Within GGA-PBEsol, Ag<sub>2</sub>Rh<sub>5</sub> [I4/mmm] is found to have a lowest optical phonon frequency at Γ (imaginary shown as negative) of 70.13 cm⁻¹.
Ga<sub>4</sub>Al<sub>2</sub>N<sub>4</sub>SbP [Cm] (ε<sub>biax</sub> = -1.5% in the (100) plane) was studied in r²SCAN (remark: without LO-TO splitting), where its highest Γ-point phonon frequency equals 697 cm⁻¹.
Ba<sub>4</sub>In<sub>3</sub>Ga<sub>3</sub>Si<sub>2</sub> [Imm2] was studied in r²SCAN, where its heat of formation equals -0.52 eV/atom.
Within r²SCAN, HfGe<sub>5</sub>N<sub>8</sub> [F-43m] is found to have a static ε<sub>r</sub> of 16.7.
Within LDA, Hf<sub>3</sub>Se<sub>4</sub>Te<sub>2</sub> [C2/m] (ε<sub>biax</sub> = -1.5% in the (100) plane) is found to have an electronic density of states near the Fermi level (within about 0.2 eV) of 0.166 states/eV per atom.
Within GGA-PBEsol, Cu3TaSeS2Te [Cm] is found to have a heat of formation of -0.50 eV/atom.
Within r2SCAN-L, CuRh<sub>3</sub>Al<sub>4</sub> [Im-3m] is found to have a heat of formation of -0.84 eV/atom.
Within PET-OMAD-S (machine-learned potential), Pt<sub>3</sub>Pd<sub>2</sub>Cu [P-3m1] is found to have a C44 of 40.31 GPa, a VRH Poisson's ratio of 0.378, a longitudinal acoustic velocity (polycrystalline average) of 4.294 km s⁻¹, a v<sub>t</sub> (polycrystal) of 1.900 km s⁻¹ and a Debye characteristic temperature from elastic data of 263.2 K.
Within LDA, W2N [P63/mmc] is found to have an electronic density of states near the Fermi level (within about 0.2 eV) of 0.640 states/eV per atom.
Pd5ZnAs [P4/mmm] was studied in GGA-PBEsol (remark: without LO-TO splitting), where its highest Γ-point phonon frequency equals 249 cm⁻¹.
Within WC, HfAuIn [F-43m] is found to have an average volume per atom of 21.8 A^3/atom.
Ga<sub>5</sub>AlSb<sub>5</sub>As [P3m1] was studied in GGA-PBEsol (remark: without LO-TO splitting), where its highest Γ-point phonon frequency equals 306 cm⁻¹.
Y<sub>6</sub>Sb<sub>3</sub>Te<sub>2</sub>Se [C2/m] was studied in TM, where its heat of formation equals -1.43 eV/atom.
ScSeH [P-6m2] was studied in r²SCAN, where its directional harmonic mean hole mass ⟨1/m<sub>h</sub>*⟩⁻¹ equals 0.144 m_0.
Within r²SCAN, YNi2SiP [Fmm2] is found to have an electronic density of states near the Fermi level (within about 0.4 eV) of 0.466 states/eV per atom.
Within HSE, Zr<sub>2</sub>MoAg [P4/mmm] is found to have an average volume per atom of 19.6 A^3/atom.